Computed values

| Crystal | Symmetry | Functional | Volume [Å³/atom] |
|---|---|---|---|
| Ag2HgSnS4 | I-42m | PET-OMat-S (machine-learned potential) | 25.4 |
| Hg4BeSe2Te3 | Imm2 | PBEsol | 29.4 |